First-principles data

1. bare Mo(110), reaction [C6H17N2Si]* + Mo(PhEt)2 → [C6H17N2Si]Mo(PhEt)* + PhEt (Mo(PhEt)2 = bis(ethylbenzene)molybdenum) at a full inhibitor layer of bis(dimethylamino)dimethylsilane (bound by SiMe2(NMe2)2 → SiC6H17N2* + ½ H2; 2.0 per nm²), 1.54 nm² cell, gas at 10 Pa: transition-state theory on r²SCAN+rVV10 (remark: not checked against measurements; a structure isn't fully relaxed; an unconfirmed saddle; with estimated vibrations) log10 of the net rate per site in s⁻¹, ignoring competing reactions (150 °C) -23.7, log10 of the net rate per site in s⁻¹, ignoring competing reactions (250 °C) -18.4, log10 of the net rate per site in s⁻¹, ignoring competing reactions (350 °C) -14.8
2. OH-terminated amorphous SiO<sub>2</sub> (4.1 OH nm⁻²), reaction [C6H5O]* + MoO2Cl2 → Cl* + [C6H5O]MoO2Cl at a full inhibitor layer of phenol (bound by phenol + OH* → C6H5O* + H2O; 4.1 per nm²), less one molecule per cell,, 1.45 nm² supercell, gas pressure 10 Pa: transition-state theory on ωB97M-V//r²SCAN+rVV10 (remark: not checked against measurements; one patch of a glass that a learned potential made; the slab has a lower form; with estimated vibrations) log10 of the net rate per site in s⁻¹, ignoring competing reactions (250 °C) -13.1, log10 of the net rate per site in s⁻¹, ignoring competing reactions (400 °C) -10.4, log10 of the net rate per site in s⁻¹, ignoring competing reactions (550 °C) -8.6
3. bare Co(0001), reaction C6H9* + H2 → hexyne + H* at a full inhibitor layer of 3-hexyne (bound by hexyne → C6H9* + ½ H2; 3.4 per nm²), 1.47 nm² cell: r²SCAN+rVV10 (remark: this method missed its lab check on layers' densities and losses) reaction energy (from the separated reactants to the adsorbed products) -0.97 eV, reaction energy (from the separated reactants to the separated products) 0.91 eV, reaction energy (from the separated reactants to the separated products, with the surface annealed) 0.75 eV, desorption energy of the gaseous product 1.88 eV
4. Ru(0001) with a (2×2) overlayer of 0.25 ML O in hcp hollow sites, reaction [C4H9S]* + HfCl4 → Cl* + [C4H9S]HfCl3 at a full inhibitor layer of butanethiol (bound by BuSH → C4H9S* + ½ H2; 5.7 per nm²), 1.76 nm² supercell, gas pressure 10 Pa: transition-state theory on rev-vdW-DF2//r²SCAN+rVV10 (remark: not checked against measurements; from a constrained structure, not a true saddle; the top may be a constrained point on the way into the layer; with estimated vibrations) log10 of the net rate per site in s⁻¹, ignoring competing reactions (150 °C) -30.1, log10 of the net rate per site in s⁻¹, ignoring competing reactions (250 °C) -24.5, log10 of the net rate per site in s⁻¹, ignoring competing reactions (350 °C) -20.6
5. OH-terminated amorphous Al<sub>2</sub>O<sub>3</sub> (7.2 OH nm⁻²), reaction Si2H6 → SiH2(SiH3)* + H* (with one of the surface's OH pulled off it and onto the Si, so that the unit has no bond to the surface), 1.11 nm² supercell, gas pressure 10 Pa: transition-state theory on optB88-vdW//r²SCAN+rVV10 (remark: r2SCAN+rVV10 missed its lab check on sticking probabilities; a lower path may exist; includes a surface proton's move; one patch of a glass that a learned potential made; the saddle may be that of another motion; the slab has a lower form; with estimated vibrations) log10 of the rate constant of the reaction from the adsorbed state in s⁻¹ (250 °C) -1.9
6. OH-terminated amorphous TiO<sub>2</sub> (4.1 OH nm⁻²), TiCl4 adsorbed on a full inhibitor layer of acetylacetone (enol) (bound by Hacac + OH* → C5H7O2* + H2O; 2.0 per nm²), less one molecule per cell,, 1.46 nm² supercell: optB88-vdW//r²SCAN+rVV10 (remark: not checked against measurements; a better pose may have been missed; one patch of a glass that a learned potential made) molecular adsorption energy (negative if bound) -0.97 eV
7. OH-terminated amorphous HfO<sub>2</sub> (6.7 OH nm⁻²), reaction O-[C6H12BO2]* + Hf(NMe2)4 → O-Hf(NMe2)3* + [C6H12BO2]NMe2 (Hf(NMe2)4 = tetrakis(dimethylamido)hafnium) at a full inhibitor layer of pinacolborane (bound by HBpin + H* → BC6H12O2* + H2; 3.3 per nm²), 1.19 nm² supercell, gas pressure 10 Pa: transition-state theory on optB88-vdW//r²SCAN+rVV10 (remark: not checked against measurements; from a constrained structure, not a true saddle; one patch of a glass that a learned potential made; the final products' energy is unknown; with estimated vibrations) log10 of the net rate per site in s⁻¹, ignoring competing reactions (150 °C) -79.7, log10 of the net rate per site in s⁻¹, ignoring competing reactions (250 °C) -66.0, log10 of the net rate per site in s⁻¹, ignoring competing reactions (350 °C) -56.6
8. bare Ir(111), reaction MoO2Cl2 → MoO2Cl* + Cl* at a full inhibitor layer of (dimethylamino)trimethylsilane (bound by SiMe3(NMe2) → SiC5H14N* + ½ H2; 1.9 per nm²), less one molecule per cell,, 1.59 nm² cell: optB88-vdW//r²SCAN+rVV10 (remark: not checked against measurements) transition-state energy (relative to the separated reactants) -2.08 eV, shift of the transition-state energy by the inhibitor (inhibited less uninhibited surface, each at its best site) -0.27 eV, reaction energy (from the separated reactants to the adsorbed products) -2.16 eV
9. bare W(110), reaction MoO2Br2 → MoO2Br* + Br* at a full inhibitor layer of bis(dimethylamino)dimethylsilane (bound by SiMe2(NMe2)2 → SiC4H12N* + C2H6N*; 1.3 per nm²), less one molecule per cell,, 1.48 nm² cell: r²SCAN+rVV10 (remark: an unconfirmed saddle; other bonds change too) reacting Mo-Br distance at the transition state 2.66 Å, reacting Br-W distance at the transition state 3.20 Å
10. wurtzite CoO(0001) with 5.7 bridging OH per nm² (a model of cobalt's native oxide), reaction C4H9S* + H2O → BuSH + OH* at a full inhibitor layer of butanethiol (bound by BuSH + OH* → C4H9S* + H2O; 5.7 per nm²), 1.40 nm² cell: r²SCAN+rVV10 H-S distance at the transition state (a bond that the reaction forms) 1.48 Å, O-Co distance at the transition state (a bond that the reaction forms) 1.97 Å, O-H distance at the transition state (a bond that the reaction breaks) 1.40 Å, S-Co distance at the transition state (a bond that the reaction breaks, shorter of two) 2.36 Å, S-Co distance at the transition state (a bond that the reaction breaks, longer of two) 3.55 Å, lower bound on the transition state's imaginary frequency 383 cm-1
11. bare WC(0001) with W termination, tricarbonyl(trimethylenemethane)ruthenium adsorbed on a full inhibitor layer of (dimethylamino)trimethylsilane (bound by SiMe3(NMe2) → SiC4H12N* + CH3*; 1.1 per nm²), 0.88 nm² supercell: rev-vdW-DF2//r²SCAN+rVV10 (remark: not checked against measurements) molecular adsorption energy (negative if bound) -3.36 eV
12. bare TiN(100), Mo(CO)6 adsorbed on a full inhibitor layer of 1-hexyne (bound by BuCCH → C6H9* + ½ H2; 5.6 per nm²), 1.78 nm² cell: rev-vdW-DF2//r²SCAN+rVV10 (remark: not checked against measurements; its electronic state is in doubt) molecular adsorption energy (negative if bound) -0.28 eV
13. Si(100)-(2×1), with one NH2 and one H on each dimer, and every NH2 on the same side of the row versus amorphous HfO2 with 6.7 OH per nm², initial uptake of MoO2Cl2 with no inhibitor, precursor gas at 10 Pa: transition-state theory on optB88-vdW//r²SCAN+rVV10 (no better than guessing on published processes) (remark: r2SCAN+rVV10 missed its lab check on sticking probabilities; first steps on ideal surfaces, not a film's selectivity; one patch of a glass that a learned potential made; this approach missed its lab check on selectivity) log10 of the uptake rate on nitrided Si over that on HfO2 (250 °C) -0.7, log10 of the uptake rate on nitrided Si over that on HfO2 (400 °C) -1.2, log10 of the uptake rate on nitrided Si over that on HfO2 (550 °C) -1.8
14. clean (111) surface of copper, tricarbonyl(trimethylenemethane)ruthenium adsorbed on a full inhibitor layer of 1,2,4-triazole (bound by triazole → C2H2N3* + ½ H2; 5.4 per nm²), less one molecule per cell,, 1.48 nm² supercell: transition-state theory on optB88-vdW//r²SCAN+rVV10 (remark: not checked against measurements; the inhibitors move aside, over an unknown barrier; with estimated vibrations) Arrhenius activation energy of molecular desorption (250 °C) 0.60 eV, log10 of the rate constant of molecular desorption in s⁻¹ (150 °C) 10.4, log10 of the rate constant of molecular desorption in s⁻¹ (250 °C) 11.8, log10 of the rate constant of molecular desorption in s⁻¹ (350 °C) 12.7
15. hydroxylated hexagonal La<sub>2</sub>O<sub>3</sub>(0001) (10.0 OH/nm²), reaction [C4H9S]* + MoO2Cl2 → Cl* + [C4H9S]MoO2Cl at a full inhibitor layer of butanethiol (bound by BuSH + OH* → C4H9S* + H2O; 5.8 per nm²), 1.20 nm² supercell: HSE06-D3(BJ)//r²SCAN+rVV10 (remark: not checked against measurements; from a constrained structure, not a true saddle; the constraint may raise the top; the slab has a lower form; the surface has many forms, and lower ones may exist) transition-state energy (relative to the separated reactants) 0.66 eV, activation barrier (from the adsorbed state) 1.01 eV
16. amorphous MoO<sub>3</sub> with 4.1 OH/nm² (model of the native oxide on Mo), reaction O-[C3H9Si]* + MoCl5 → O-MoCl4* + [C3H9Si]Cl at a full inhibitor layer of (dimethylamino)trimethylsilane (bound by SiMe3(NMe2) + H* → SiC3H9* + C2H7N; 2.7 per nm²), less one molecule per cell,, 1.46 nm² supercell: rev-vdW-DF2//r²SCAN+rVV10 (remark: not checked against measurements; may be too low, as electrons probably enter the slab's coarsely sampled conduction band; one patch of a glass that a learned potential made) transition-state energy (relative to the separated reactants) 1.71 eV, activation barrier (from the adsorbed state) 2.74 eV
17. amorphous WO3 with 4.1 OH per nm² (a model of tungsten's native oxide) versus amorphous Si3N4 with 4.3 NH2 and 4.3 NH per nm², initial uptake of bis(acetylacetonato)dioxomolybdenum with no inhibitor, precursor gas at 10 Pa: transition-state theory on optB88-vdW//r²SCAN+rVV10 (no better than guessing on published processes) (remark: r2SCAN+rVV10 missed its lab check on sticking probabilities; first steps on ideal surfaces, not a film's selectivity; one patch of a glass that a learned potential made; the limits are for a further step that takes 1 s or no time; the slab has a lower form; this approach missed its lab check on selectivity; uptake on Si3N4 may be too low; uptake on oxidised W is rough) lower limit of log10 of the uptake rate on oxidised W over that on Si3N4 (350 °C) -2.9, upper limit of log10 of the uptake rate on oxidised W over that on Si3N4 (350 °C) -0.1
18. θ-TaN(0001), with a full layer of NH in the places of the next N, reaction Mo(CO)6 → Mo(CO)5* + CO, 0.89 nm² cell: RPBE//r²SCAN+rVV10 (remark: r2SCAN+rVV10 missed its lab check on barriers; a structure isn't fully relaxed; its electronic state is in doubt) activation barrier (from the adsorbed state) 1.52 eV, transition-state energy (relative to the separated reactants) 1.79 eV
19. Cu<sub>2</sub>O(100) with 5.6 bridging OH/nm² (model of native copper oxide), bis(acetylacetonato)dioxomolybdenum adsorbed, 1.43 nm² supercell: transition-state theory on r²SCAN+rVV10 (remark: not checked against measurements; crowded by its periodic images) Arrhenius activation energy of molecular desorption (250 °C) 1.61 eV, log10 of the prefactor of molecular desorption in s⁻¹ (250 °C) 20.7, log10 of the rate constant of molecular desorption in s⁻¹ (150 °C) 1.5, log10 of the rate constant of molecular desorption in s⁻¹ (250 °C) 5.2, log10 of the rate constant of molecular desorption in s⁻¹ (350 °C) 7.7, log10 of the rate constant of molecular desorption in s⁻¹ (450 °C) 9.4
20. amorphous WO3 with 4.1 OH per nm² (a model of tungsten's native oxide), reaction Ru(PhEt)(Et-chd) → Ru(PhEt)* + Et-chd (Ru(PhEt)(Et-chd) = (1-ethyl-1,4-cyclohexadiene)(ethylbenzene)ruthenium), 1.46 nm² cell, gas at 10 Pa: transition-state theory on optB88-vdW//r²SCAN+rVV10 (remark: r2SCAN+rVV10 missed its lab check on sticking probabilities; a lower path may exist; an upper limit; from a constrained structure, not a true saddle; one patch of a glass that a learned potential made; with estimated vibrations) log10 of the reaction probability per collision (250 °C) -2.0
21. Si(100) (2×1) reconstructed surface with every dimer atom capped by one Cl, reaction Cl* + Si3H8 → SiH3* + SiH2(SiH3)Cl, 1.18 nm² supercell: r²SCAN+rVV10 (remark: not checked against measurements; other bonds change too) reaction energy (from the separated reactants to the adsorbed products) -0.52 eV, reaction energy (from the separated reactants to the separated products) -0.23 eV, desorption energy of the gaseous product 0.29 eV
22. hydroxylated rutile SnO<sub>2</sub>(110), with 4.7 terminal OH and 4.7 bridging OH per nm², MoCl5 adsorbed, 1.29 nm² supercell, gas pressure 10 Pa: transition-state theory on optB88-vdW//r²SCAN+rVV10 (remark: not checked against measurements; includes a surface proton's move; sensitive to the slab's thickness) log10 of the equilibrium fractional coverage by the intact molecule, ignoring reactions (250 °C) 0.0
23. H-terminated Si(110), one H per uppermost Si atom, vs. non-crystalline SiO<sub>2</sub> with 4.1 OH per nm², initial uptake of bis(cyclopentadienyl)ruthenium with no inhibitor, precursor gas at 10 Pa: transition-state theory on rev-vdW-DF2//r²SCAN+rVV10 (no better than guessing on published processes) (remark: this method missed its lab check on sticking probabilities; first steps on ideal surfaces, not a film's selectivity; one patch of a glass that a learned potential made; the slab has a lower form; this approach missed its lab check on selectivity) log10 of the uptake rate on H-terminated Si(110) over that on SiO2 (150 °C) -7.7, log10 of the uptake rate on H-terminated Si(110) over that on SiO2 (250 °C) -6.9, log10 of the uptake rate on H-terminated Si(110) over that on SiO2 (350 °C) -6.3
24. hydroxylated monoclinic ZrO2(-111), with 4.5 bridging OH per nm², carrying the product of Ru(dmbd)(CO)3 → Ru(dmbd)(CO)2* + CO, reaction Ru(dmbd)(CO)2* + H2 → Ru(dmbd)(CO)2(H2) (which leaves the surface), 1.33 nm² supercell: HSE06-D3(BJ)//r²SCAN+rVV10 (remark: not checked against measurements) activation barrier (from the adsorbed state) 0.82 eV, transition-state energy (relative to the separated reactants) 0.60 eV, reaction energy (from the separated reactants to the adsorbed products) 0.08 eV, reaction energy (from the separated reactants to the separated products) 0.85 eV, desorption energy of the gaseous product 0.77 eV